## gaseous BiI2⁺, singlet, cation of: bismuth diiodide
ωB97X-D3(BJ) results
Bi(center)–I(ligand) distance: 2.641 angstrom
∠I–Bi–I: 100 °